Calculated properties

cubic Al6Ca4O16W (space group I-43m) / PBE+U / second-order elastic constant C33: 106 GPa / second-order elastic constant C44: 51.8 GPa / second-order elastic constant C66: 51.8 GPa
tetragonal CoGe3La (space group I4mm) / HSE06+D3 / magnetic moment per atom: 0.00 μB per atom